| Crystal | Symmetry | Case | observed | Functional | Remark | Result |
|---|---|---|---|---|---|---|
| Ba4Mg4CuAg3 | I4mm | - | - | rVV10 | doubtful: it includes the strain energy of another functional's geometry | mixing energy relative to BaMgCu and BaMgAg in the P4/nmm structure 3.020 meV per atom |
| wurtzite CdSe | - | shear strain of +2.25% between the [1-100] and [0001] directions | unstrained CdSe (hexagonal, point group 6mm, P63mc): thermal conductivity 6.2 W/(m K) (single crystal, in the basal plane, 293 K) | DFT-PBEsol | doubtful | in-plane (⊥ c) lattice thermal conductivity at 300 K 6.977 W m-1 K-1 |
| Al2Se5 | C2/m | uniaxial strain ∥ [010]: -3%, transverse dimensions constant | - | rVV10 | - | lowest zone-centre optic mode frequency (negative when imaginary) 43.69 cm⁻¹ |
| YSc2AlN4 | Pmmm | - | - | DFT-PBEsol | - | Voigt–Reuss–Hill shear modulus 138.9 GPa; E_VRH 339.6 GPa; Poisson's ratio ν_H in the Hill approximation 0.223; longitudinal wave velocity of the polycrystalline aggregate 9.004 km/s; shear sound speed (polycrystalline) 5.378 km/s |
| MgCd3OTe3 | Pm | - | - | DFT-PBEsol | without LO-TO splitting | highest Γ-point phonon frequency 496 cm⁻¹ |
| Sr2In | I4/mmm | - | - | DFT-PBEsol | - | elastic tensor component C13 15.18 GPa; elastic tensor component C33 23.99 GPa; elastic tensor component C44 16.17 GPa; polarization-averaged intraband plasma energy 3.863 eV; unscreened plasma energy in the basal plane 3.878 eV; ω_p ∥ c 3.831 eV |
| Sc2ZrGaO | P4/mmm | - | - | SCAN+rVV10 | - | DOS within ~0.2 eV of E_F 0.665 states/eV per atom |
| ScAl2Si | I4/mmm | - | - | HISS+SOC | - | DOS within ~0.2 eV of E_F 0.224 states/eV per atom; average Fermi velocity 9.718 10⁵ m/s |